Calculated properties

* rhombohedral Hf2RhV3 (space group R-3m), -1% biaxial strain in the (0001) plane: r2SCAN+SOC volume 15.9 Å³/atom
* B20 CoGe (space group P213), -3.6% biaxial strain in the (001) plane: PET-OMat-S (machine-learned potential) volume 12.1 Å³/atom